Simulation summary

With HSEsol, we obtain for monoclinic Ag16Mg7PdSi8Se32 (Cm, no. 8) a heat of formation of -0.56 eV/atom.